Calculated properties

HSE06 hybrid DFT run on hafnium oxide (HfO2) [Pca21, no. 29], Si-for-Hf substitution neighboring a Ti-for-Hf substitution (Si_Hf–Ti_Hf), charge -3, spin 3/2, about C1 symmetry, nucleus: Hf with 7 O at 2.09 to 2.19 Å, 3.91 Å from the atom with the most spin (remark: a state with opposed spins is lower; the ground state is unsure; the electron may be partly the host's own) finished: net unpaired spin inside the atomic Voronoi polyhedron = 0.009 electrons, d-projected spin magnetization within the atom's PAW sphere = 0.008 electrons